DFT results

Crystal, Symmetry, System, Functional, Cell volume per atom [Å³/atom]
ordered Si0.5Sn0.5, Fmmm, under biaxial strain of +1.6% in the (010) plane, SevenNet-l3i5 (machine-learned potential), 29